{"compound": "rearranged OH-bearing amorphous Al2O3 slab with 5.4 Br atoms per nm² in place of OH", "system": "reaction OH(surface) + HBr(g) → Br(surface) + H2O(g), 1.11 nm² cell", "method": "HSE06//r2SCAN+rVV10", "remark": "not checked against measurements; a rebuilt layer, which a real surface needn't reach; one patch of a glass that a learned potential made", "integral reaction energy at this coverage, averaged from zero coverage [eV]": 0.01, "mean energy change of the reaction on going from 3.6 nm⁻² to this coverage [eV]": 0.45}
{"compound": "initially clean Pt(111) after adsorption of 5.0 O atoms per nm²", "system": "reaction H2O(g) → O(surface) + H2(g), 0.80 nm² cell", "method": "RPBE//r2SCAN+rVV10", "remark": "r2SCAN+rVV10 missed its lab check; r2SCAN+rVV10's magnetism here may be an artefact", "integral reaction energy at this coverage, averaged from zero coverage [eV]": 1.74}
{"compound": "initially bare monoclinic ZrO2(-111), after adsorbing 3.0 HBr per nm²", "system": "reaction HBr(g) → HBr(surface, split or whole), 1.33 nm² cell", "method": "HSE06//r2SCAN+rVV10", "remark": "not checked against measurements; a rebuilt layer, which a real surface needn't reach", "integral reaction energy at this coverage, averaged from zero coverage [eV]": -1.68, "mean energy change of the reaction on going from 1.5 nm⁻² to this coverage [eV]": -1.50}
{"compound": "rearranged OH-bearing amorphous InGaZnO4 slab with 5.2 Br atoms per nm² in place of OH", "system": "reaction OH(surface) + HBr(g) → Br(surface) + H2O(g), 1.16 nm² cell", "method": "RPBE//r2SCAN+rVV10", "remark": "not checked against measurements; a rebuilt layer, which a real surface needn't reach; one patch of a glass that a learned potential made", "integral reaction energy at this coverage, averaged from zero coverage [eV]": -0.53, "mean energy change of the reaction on going from 3.4 nm⁻² to this coverage [eV]": -0.09}
{"compound": "Si0.5Ge0.5(100)-(2×1), with one H on each dimer atom, after adsorbing 19.6 O per nm²", "system": "reaction 1/2 O2(g) → O(surface), 1.23 nm² cell", "method": "RPBE//r2SCAN+rVV10", "remark": "r2SCAN+rVV10 missed its lab check on metals; a rebuilt layer, which a real surface needn't reach; one random arrangement of the alloy", "integral reaction energy at this coverage, averaged from zero coverage [eV]": -3.16, "mean energy change of the reaction on going from 13.1 nm⁻² to this coverage [eV]": -2.90}
{"compound": "Si(111), H-capped at every top Si atom, with Cl in place of 0.9 H per nm²", "system": "reaction H(surface) + 1/2 Cl2(g) → Cl(surface) + 1/2 H2(g), 1.15 nm² cell", "method": "rev-vdW-DF2//r2SCAN+rVV10", "remark": "r2SCAN+rVV10 missed its lab check on metals", "integral reaction energy at this coverage, averaged from zero coverage [eV]": -1.75}
{"compound": "initially clean Mo(100) after adsorption of 1.3 Cl atoms per nm²", "system": "reaction 1/2 Cl2(g) → Cl(surface), 0.79 nm² cell", "method": "RPBE//r2SCAN+rVV10", "remark": "r2SCAN+rVV10 missed its lab check; a rebuilt layer, which a real surface needn't reach; r2SCAN+rVV10's magnetism here may be an artefact", "integral reaction energy at this coverage, averaged from zero coverage [eV]": -2.85}
{"compound": "initially clean Ru(0001) after adsorption of 1.3 H atoms per nm²", "system": "reaction H(g) → H(surface), 0.76 nm² cell", "method": "r2SCAN+rVV10", "remark": "this method missed its lab check", "integral reaction energy at this coverage, averaged from zero coverage [eV]": -3.04}
{"compound": "TiN(111), with a full layer of O in the places of the next N, after adsorbing 6.5 F per nm²", "system": "reaction F(g) → F(surface), 0.93 nm² cell", "method": "rev-vdW-DF2//r2SCAN+rVV10", "remark": "not checked against measurements; a rebuilt layer, which a real surface needn't reach", "integral reaction energy at this coverage, averaged from zero coverage [eV]": -4.69}
{"compound": "AlN(10-10), with one F on each top Al and one H on each top N, after adsorbing 8.6 HF per nm²", "system": "reaction HF(g) → HF(surface, split or whole), 0.93 nm² cell", "method": "HSE06//r2SCAN+rVV10", "remark": "not checked against measurements; a rebuilt layer, which a real surface needn't reach", "integral reaction energy at this coverage, averaged from zero coverage [eV]": -1.23, "mean energy change of the reaction on going from 6.5 nm⁻² to this coverage [eV]": -1.73}
{"compound": "HCl/wz-ZnO(10-10) adsorption system (6.0 molecules nm⁻², initially bare surface)", "system": "reaction HCl(g) → HCl(surface, split or whole), 1.34 nm² cell", "method": "RPBE//r2SCAN+rVV10", "remark": "not checked against measurements", "integral reaction energy at this coverage, averaged from zero coverage [eV]": -1.37, "mean energy change of the reaction on going from 4.5 nm⁻² to this coverage [eV]": -0.52}
{"compound": "O/Ge(100), coverage 18.8 O nm⁻², adsorbed on the clean p(2×2) buckled-dimer reconstruction", "system": "reaction O(g) → O(surface), 1.28 nm² cell", "method": "HSE06//r2SCAN+rVV10", "remark": "r2SCAN+rVV10 missed its lab check on metals; a rebuilt layer, which a real surface needn't reach", "integral reaction energy at this coverage, averaged from zero coverage [eV]": -5.29}
{"compound": "α-MoO3(010) following HF adsorption on the bare surface to θ = 3.1 nm⁻²", "system": "reaction HF(g) → HF(surface, split or whole), 1.29 nm² cell", "method": "(RPA+rSE)@PBEsol//r2SCAN+rVV10", "remark": "not checked against measurements; rSE may overbind here; the slab may be too thin", "integral reaction energy at this coverage, averaged from zero coverage [eV]": -0.41}
{"compound": "initially clean Al(100) after adsorption of 6.3 F atoms per nm²", "system": "reaction HF(g) → F(surface) + 1/2 H2(g), 1.27 nm² cell", "method": "rev-vdW-DF2//r2SCAN+rVV10", "remark": "r2SCAN+rVV10 missed its lab check; a rebuilt layer, which a real surface needn't reach", "integral reaction energy at this coverage, averaged from zero coverage [eV]": -1.81}
{"compound": "rearranged form of amorphous SiO2 with free OH, after adsorbing 0.7 HF per nm²", "system": "reaction HF(g) → HF(surface, split or whole), 1.45 nm² cell", "method": "HSE06//r2SCAN+rVV10", "remark": "not checked against measurements; a rebuilt layer, which a real surface needn't reach; its edge-sharing tetrahedra may be unusually reactive; one patch of a glass that a learned potential made", "integral reaction energy at this coverage, averaged from zero coverage [eV]": -2.07}
{"compound": "initially clean Cu(110) after adsorption of 1.4 Cl atoms per nm²", "system": "reaction 1/2 Cl2(g) → Cl(surface), 0.72 nm² cell", "method": "rev-vdW-DF2//r2SCAN+rVV10", "remark": "r2SCAN+rVV10 missed its lab check", "integral reaction energy at this coverage, averaged from zero coverage [eV]": -2.18}